DFT results

Task: estimate the r2SCAN+D3 result for amorphous Si20Ge18Te34.1Se27.9 (remark: a learned potential made the glass).
Answer: formation energy -0.118 eV per atom

Task: estimate the r²SCAN result for amorphous Si0.67Al0.22Sr0.11Ox (remark: a learned potential made the glass).
Answer: formation energy -3.011 eV per atom